{"compound": "non-crystalline In–Ga–Zn oxide with [In]:[Ga]:[Zn] = 1:1:2", "system": "O atom (bonded to 2 In, 1 Ga and 1 Zn; 3.02 Å from the defect) at an O vacancy holding one H (charge +1; as H on metal; the missing O was bonded to 1 In, 1 Ga and 2 Zn; nearest metals In at 2.0 Å, Zn at 2.3 Å, Zn at 2.4 Å, Ga at 2.7 Å and Zn at 3.5 Å)", "method": "DFT-r2SCAN", "remark": "such values missed their lab check; a learned potential made the glass; includes a lasting rearrangement of the glass", "quadrupole coupling C_Q of ¹⁷O [MHz]": -3.82, "field-gradient asymmetry η": 0.43}
{"compound": "low-density a-InGaZnO4 model with ρ = 5.24 g·cm⁻³", "system": "O atom (bonded to 2 In and 2 Zn; 3.41 Å from the defect) at an O vacancy (charge +2; the missing O was bonded to 2 In, 1 Ga and 1 Zn; nearest metals Zn at 1.9 Å, Ga at 2.0 Å, In at 2.3 Å, In at 3.1 Å and In at 3.6 Å)", "method": "DFT-r2SCAN", "remark": "such values missed their lab check; a learned potential made the glass; includes a lasting rearrangement of the glass", "quadrupole coupling C_Q of ¹⁷O [MHz]": -1.64, "field-gradient asymmetry η": 0.65}
{"compound": "non-crystalline In–Ga–Zn oxide with [In]:[Ga]:[Zn] = 2:3:1", "system": "O atom (bonded to 1 In, 1 Ga and 2 Zn at 1.88 to 2.33 Å), pristine, quenched model 2", "method": "r2SCAN with semicore states", "remark": "such values missed their lab check; a learned potential made the glass", "quadrupole coupling C_Q of ¹⁷O [MHz]": 2.48}
{"compound": "non-crystalline In–Ga–Zn oxide with [In]:[Ga]:[Zn] = 2:2:1", "system": "O atom (bonded to 1 In and 2 Ga; 3.84 Å from the defect) at interstitial H (charge -1; as H on metal; nearest metals In at 1.7 Å, Ga at 2.5 Å, Ga at 2.6 Å, Zn at 3.2 Å and Ga at 3.3 Å)", "method": "HSE06 on r2SCAN geometries", "remark": "such values missed their lab check; a learned potential made the glass; usually not the lowest form at this charge; includes a lasting rearrangement of the glass", "quadrupole coupling C_Q of ¹⁷O [MHz]": 5.63}
{"compound": "non-crystalline In–Ga–Zn oxide with [In]:[Ga]:[Zn] = 1:1:4", "system": "O atom (bonded to 2 In and 2 Zn at 1.97 to 2.34 Å), pristine, quenched model 4", "method": "LAK on r2SCAN geometries", "remark": "such values missed their lab check; a learned potential made the glass; the sign means little, as η is near 1", "quadrupole coupling C_Q of ¹⁷O [MHz]": -2.42}
{"compound": "non-crystalline In–Ga–Zn oxide with [In]:[Ga]:[Zn] = 4:1:1", "system": "O atom (bonded to 4 In at 2.13 to 2.28 Å) (the higher in coupling of 2 such), pristine, quenched model 2", "method": "LAK on r2SCAN geometries", "remark": "such values missed their lab check; a learned potential made the glass", "quadrupole coupling C_Q of ¹⁷O [MHz]": 1.45}
{"compound": "non-crystalline In–Ga–Zn oxide with [In]:[Ga]:[Zn] = 5:1:6", "system": "O atom (bonded to 1 In and 3 Zn; to 1 In and 2 Zn without the defect; 3.29 Å from the defect) at interstitial H (charge -1; as H on metal; nearest metals In at 1.9 Å, In at 1.9 Å, In at 2.8 Å, Zn at 3.0 Å and Zn at 3.2 Å)", "method": "DFT-r2SCAN", "remark": "such values missed their lab check; a learned potential made the glass; usually not the lowest form at this charge", "quadrupole coupling C_Q of ¹⁷O [MHz]": 4.44, "field-gradient asymmetry η": 0.68}
{"compound": "amorphous Ga2O3", "system": "O atom (bonded to 3 Ga at 1.85 to 2.25 Å), defect-free, quenched sample 1", "method": "DFT-r2SCAN", "remark": "such values missed their lab check; a learned potential made the glass", "quadrupole coupling C_Q of ¹⁷O [MHz]": 5.01, "field-gradient asymmetry η": 0.41}